DFT results

| compound | case | method | remark | principal ⁷⁵As hyperfine value (smallest in size) [MHz] | principal ⁷⁵As hyperfine value (middle in size) [MHz] | principal ⁷⁵As hyperfine value (largest in size) [MHz] |
|---|---|---|---|---|---|---|
| ZB gallium arsenide | Sn–vacancy defect pair (SnGa–VGa), charge -1, spin 1/2, about C1 symmetry, nucleus: As with 3 Ga at 2.45 to 2.46 Å, with the most spin | DFT-HSE06 | probably depends on the cell's size; sensitive to the k-mesh; the isotropic part lacks core polarization; in a test radical the isotropic part was over 25% off the all-electron value | 242 | 244 | 710 |